{"compound": "PdAu2Cu4Sn5", "space_group": "P3m1", "system": "Ni substituting for Cu (site 1 of 4), 1 in 12", "method": "r²SCAN+rVV10", "remark": "doubtful: it includes the strain energy of another functional's geometry", "substitution energy [eV]": -0.53}
{"compound": "La2Pd2AlGa3Ge2", "space_group": "C2", "method": "DFT (r2SCAN)", "calculated VBM–CBM gap [eV]": 0.00}
{"compound": "barium calcium telluride Ba3CaTe4", "space_group": "P2/c", "method": "WC", "remark": "doubtful: it includes the strain energy of another functional's geometry", "formation energy from the elements [eV per atom]": -1.72}
{"compound": "ZrNbMn4", "space_group": "P-3m1", "method": "MS1", "remark": "doubtful", "near-EF spin polarization [%]": -17.00, "largest on-site spin moment [μB]": 3.000}
{"compound": "HgZn2S3", "space_group": "R3m", "method": "DFT (PBEsol)", "V/N [Å³ per atom]": 21.1}
{"compound": "indium gallium aluminum phosphide InGaAl2P4", "space_group": "Amm2", "system": "Ti on the In site, 1 in every 4 substituted", "method": "r²SCAN+rVV10", "substitution energy [eV]": -0.09}
{"compound": "Ca4N2ClI(11-20)", "space_group": "R-3m", "system": "3.7 Å slab", "method": "hybrid DFT (HSE06)", "EA [eV]": 1.62}
{"compound": "CaLaCuGa", "space_group": "F-43m", "method": "HSE12s", "calculated VBM–CBM gap [eV]": 0.00}
{"compound": "Ti-Au-In compound Ti3Au2In", "space_group": "P4/mmm", "system": "neutral In interstitial, supercell size: 24 atoms", "method": "DFT (r2SCAN)", "electronic density of states near the Fermi level (within about 0.4 eV) [states/eV per atom]": 0.648, "near-EF spin polarization [%]": 11.40, "largest on-site spin moment [μB]": 0.846}
{"compound": "FrZnI3", "space_group": "Cmc21", "method": "DFT (PBEsol)", "lowest zone-center optical phonon frequency (negative if imaginary) [cm⁻¹]": 18.92, "relative permittivity εr (electronic contribution, averaged over directions)": 3.953, "orientationally averaged refractive index in the long-wavelength limit": 1.988}
{"compound": "Pt2CuAl", "space_group": "Pmmm", "method": "DFT (LDA)", "electronic density of states near the Fermi level (within about 0.4 eV) [states/eV per atom]": 0.236}
{"compound": "Sc-Pd-Cu compound ScPd2Cu", "space_group": "I4/mmm", "system": "(100) slab, 10.1 Å slab", "method": "hybrid DFT (HSE06)", "calculated VBM–CBM gap [eV]": 0.00}
{"compound": "Sr-Cu-Zn-Ga compound SrCuZn2Ga", "space_group": "Imm2", "system": "(100) slab, 8.5 Å slab", "method": "DFT (r2SCAN)", "electronic density of states near the Fermi level (within about 0.2 eV) [states/eV per atom]": 0.540}
{"compound": "AlB4P3As2", "space_group": "R3m", "method": "DFT (r2SCAN)", "unit-cell edge length a [Å]": 3.396, "lattice parameter c [Å]": 42.39}
{"compound": "Rb2PdF3Br", "space_group": "Amm2", "method": "DFT (r2SCAN)", "V/N [Å³ per atom]": 22.6}
{"compound": "Cr-Mn compound Cr5Mn", "space_group": "C2/m", "method": "MEAM (force field)", "bulk modulus [GPa]": 180}